DFT results

| Formula | Symmetry | System | Functional | Remark | γ_surf [J/m2] | experimental value |
|---|---|---|---|---|---|---|
| D023 ZrAl3 | I4/mmm, no. 139 | (100) surface plane, 4.0 Å thick | EAM (force field) | - | 1.09 | - |
| low quartz (SiO2) | - | (0001) surface plane, 7.3 Å thick | r2SCAN+D3(BJ) | doubtful: it includes the strain energy of another functional's geometry | 2.68 | SiO2 (quartz, P3121): mean surface energy 0.78 J/m² (powder) |
| Ni2CuAl | Pmm2 | (110) surface, 6.2 Å film | EAM (force field) | - | 1.45 | - |
| KIn2Ga2 | I4/mmm | (100) surface, 9.2 Å film | DFT-PBEsol | - | 0.55 | - |
| B1 InN | - | (001) surface plane, 11.6 Å thick | DFT-PBEsol | - | 0.93 | - |
| PdAu | R-3m, no. 166 | (10-10) surface plane, 5.7 Å thick | EAM (force field) | - | 1.38 | - |
| MgZn4O5 | C2/m, no. 12 | (100) surface plane, 17.4 Å thick | SevenNet-0 (machine-learned potential) | - | 1.59 | - |
| RbPb2AsBr2 | P-6m2, no. 187 | (11-20) surface plane, 6.4 Å thick | DFT-r2SCAN | - | 0.32 | - |
| Al2CS | R3m, no. 160 | (11-20) surface plane, 10.4 Å thick | SevenNet-0 (machine-learned potential) | - | 0.88 | - |
| BaLi2GeS4 | I-42m, no. 121 | (100) surface plane, 6.7 Å thick | PET-OMAD-S (machine-learned potential) | - | 0.42 | - |
| Ni3AgZn4 | Cmmm, no. 65 | (010) surface plane, 6.0 Å thick | DFT-PBE | doubtful: it includes the strain energy of another functional's geometry | 1.64 | - |
| Heusler LuCu2In | Fm-3m | (110) surface, 4.6 Å film | PET-MAD-S 1.6 (machine-learned potential) | - | 1.39 | - |
| InGa2AlAs4 | R3m, no. 160 | (11-20) surface plane, 6.2 Å thick | AM05 | doubtful: it includes the strain energy of another functional's geometry | 0.64 | - |
| PbSi2Ge3 | I-4m2 | (100) surface, 4.1 Å film | DFT-PBE | - | 0.58 | - |
| alpha-ZrSi | - | (010) surface plane, 5.7 Å thick | DFT-PBE | - | 1.78 | - |
| YNbO4 | P2/c, no. 13 | (010) surface plane, 10.8 Å thick | DFT-PBE | doubtful: it includes the strain energy of another functional's geometry | 1.17 | - |
| Zn5Se4Te | R3m, no. 160 | (11-20) surface plane, 4.0 Å thick | SCAN | doubtful: it includes the strain energy of another functional's geometry | 0.30 | - |
| L10 AuCu | - | (110) surface plane, 12.0 Å thick | EAM (force field) | - | 1.34 | - |
| Li2TaSbN4 | C2/m, no. 12 | (010) surface plane, 4.6 Å thick | DFT-PBE | - | 1.83 | - |
| L21 Co2MnGa | - | (110) surface plane, 8.0 Å thick | DFT-r2SCAN | doubtful: it includes the strain energy of another functional's geometry | 2.23 | - |
| BaMgSi | P4/nmm, no. 129 | (100) surface plane, 4.6 Å thick | DFT-r2SCAN | - | 0.60 | - |
| oP10-CrB4 | - | (010) surface plane, 10.9 Å thick | PET-OMat-S (machine-learned potential) | - | 4.04 | - |
| Li2CN2 | I4/mmm, no. 139 | (100) surface plane, 7.4 Å thick | DFT (LDA) | doubtful: it includes the strain energy of another functional's geometry | 0.46 | - |
| In2CS | R3m, no. 160 | (11-20) surface plane, 3.8 Å thick | PET-MAD-S 1.6 (machine-learned potential) | - | 0.72 | - |
| InAlS3 | P6_3/mmc, no. 194 | (10-10) surface plane, 6.8 Å thick | PET-OMAD-S (machine-learned potential) | - | 0.24 | - |
| B19 MoIr | Pmma | (001) surface, 19.2 Å film | vdW-DF-cx | doubtful: it includes the strain energy of another functional's geometry | 3.16 | - |
| Zn2SeTe | P3m1, no. 156 | (11-20) surface plane, 8.3 Å thick | DFT-PBEsol | - | 0.27 | - |
| Ba2SnO4 | I4/mmm, no. 139 | (001) surface plane, 6.7 Å thick | DFT-PBE | - | 0.46 | - |
| GeSi2C2Sn | Cm | (010) surface, 3.5 Å film | DFT-PBEsol | doubtful: it includes the strain energy of another functional's geometry | 1.01 | - |
| Cr2CO | P-6m2, no. 187 | (11-20) surface plane, 4.1 Å thick | AM05 | doubtful: it includes the strain energy of another functional's geometry | 2.45 | - |
| wurtzite ZnO | P63mc | (10-10) surface, 8.4 Å film | SevenNet-l3i5 (machine-learned potential) | - | 0.84 | - |
| 4H-Cu | - | (0001) surface plane, 14.5 Å thick | PBEsol+D3(BJ) | doubtful: the k-mesh, or the interpolation on it, may be too coarse | 2.68 | Cu (Fm-3m): mean surface energy 1.67 J/m² (solid-vapour, used for boundary data at 1065 C) |